{"compound": "NaPtPS2O2", "space_group": "No. 46", "method": "r2SCAN meta-GGA", "mass density [g/cm³]": 3.671, "mean nearest-neighbor separation [Å]": 1.911, "unit-cell parameter a [Å]": 11.18, "length of lattice vector b [Å]": 8.332, "unit-cell edge length c [Å]": 6.704, "average distance from S to its 2 nearest neighbors [Å]": 2.170}
{"compound": "Ca2Zn3CdGa2Al2", "space_group": "No. 5", "method": "DFT (PBEsol)", "electronic DOS in a window of about ±0.4 eV centered on the Fermi energy [states/eV per atom]": 0.339, "polycrystalline shear modulus in the Voigt-Reuss-Hill approximation [GPa]": 32.51, "Young's modulus (Voigt–Reuss–Hill average) [GPa]": 83.37, "highest Γ-point phonon frequency of the simulation cell [cm-1]": 281.1, "mixing energy relative to CaZn2GaAl and CaCd2GaAl in the Imm2 structure [meV atom⁻¹]": 12.56, "Hill-averaged Poisson ratio": 0.282}
{"compound": "NaLiAu2Pb2Te4", "space_group": "No. 3", "system": "-3% uniaxial strain along [100], other dimensions held", "method": "HSE06 hybrid DFT", "calculated minimum vertical band gap [eV]": 1.948, "energy relative to the unstrained structure [meV atom⁻¹]": 4.038, "applied uniaxial stress (σ > 0 for tension) [GPa]": -1.401}
{"compound": "Cd3ZnS4", "space_group": "R3m", "method": "r2SCAN meta-GGA", "formation energy per atom [eV per atom]": -0.84}
{"compound": "Ga3AlSb2As2", "space_group": "No. 42", "method": "DFT (PBEsol)", "polycrystalline shear modulus in the Voigt-Reuss-Hill approximation [GPa]": 34.92, "Young's modulus (Voigt–Reuss–Hill average) [GPa]": 87.60, "Hill-averaged Poisson ratio": 0.254, "empirical Vickers hardness estimate [GPa]": 5.273, "longitudinal sound speed in the polycrystalline material [km s⁻¹]": 4.559, "polycrystalline transverse sound velocity [km s⁻¹]": 2.617}
{"compound": "SrLi2SiSSe3", "space_group": "No. 8", "method": "DFT (PBEsol)", "V/N [A^3/atom]": 22.1}
{"compound": "Si7C", "space_group": "No. 38", "system": "-3% biaxial strain in the (010) plane", "method": "Tersoff (force field)", "energy relative to the unstrained structure [meV atom⁻¹]": 19.83, "mean in-plane stress (negative in compression) [GPa]": -6.287}
{"compound": "AgTaWMo", "space_group": "No. 35", "method": "DFT (PBEsol)", "V/N [A^3/atom]": 16.2}
{"compound": "Cd4STe3", "space_group": "R3m", "method": "PET-OMAD-S (machine-learned potential)", "formation energy per atom [eV per atom]": -0.41}
{"compound": "La2YFeRu2Si6", "space_group": "No. 5", "method": "DFT-LDA", "calculated Eg [eV]": 0.00}
{"compound": "Cu2PS4", "space_group": "No. 121", "system": "+1.2% biaxial strain in the (001) plane", "method": "SevenNet-l3i5 (machine-learned potential)", "V/N [A^3/atom]": 19.9}
{"compound": "Hf2TaNbC4", "space_group": "No. 10", "method": "r²SCAN+SOC", "V/N [A^3/atom]": 11.8}